DFT results

crystal	system	functional	remark	result
amorphous gallium-zinc oxide (1:2 Ga:Zn)	Zn atom (bonded to 4 O; 2.59 Å from the defect) at interstitial H (charge -1; as H on metal; nearest metals Zn at 1.7 Å, Zn at 1.7 Å, Zn at 2.6 Å, Ga at 2.7 Å and Zn at 2.7 Å)	r2SCAN meta-GGA	not checked against measurements; a learned potential made the glass; usually not the lowest form at this charge; without the cell's charged background, about 0.2 eV higher per unit of positive charge; with the core hole its sign may differ	Zn 1s binding energy shift without final-state effects, relative to the Zn average in the defect-free film 0.27 eV; initial-state Zn 1s core-level binding energy shift relative to the same atom in the defect-free structure -0.09 eV
c-silicon	Zn$_{\mathrm{Si}}$-Sn$_{\mathrm{Si}}$ pair, spin magnetic moments of 0 and 1 μB in charge states 0 and -1, respectively	DD-r2SCAN	such values missed their lab check	PL FWHM (0 K, electron capture, initial charge 0) 0.11 eV; photoluminescence linewidth at 0 K for recombination of a valence-band hole with the defect in charge state -1 0.10 eV
hydroxylated monoclinic HfO$_2$(-111) slab carrying 2.3 bridging and 2.3 terminal OH groups per square nanometer	band of the antisymmetric Hf-O stretch of O bonded to three Hf and W (mixed with the Hf-F stretch of F bonded to Hf and W; one mode per cell) at the reacting site after the step O-H* + WF6 → O-WF5* + HF, simulation cell of 1.3 nm²	rev-vdW-DF2	such values missed their lab check in r2SCAN+rVV10; other bonds also changed, which the equation doesn't show; the product may have lower forms	wave number (harmonic) 554 cm⁻¹
Ga dangling bond (backed by two As and one O) with Si in place of the Ga near the interface of Al2O3 on cation-terminated In0.5Ga0.5As(001)	in the In$_{0.5}$Ga$_{0.5}$As layer, 0.3 Å from its lower cation-terminated (001) boundary with Al$_2$O$_3$ (interface 2)	r2SCAN meta-GGA	one site in one model; not checked against measurements	passivation reaction energy (negative if exothermic) exchanging atoms with Si and α-Ga (Fermi level at mid-gap of In0.5Ga0.5As) 0.10 eV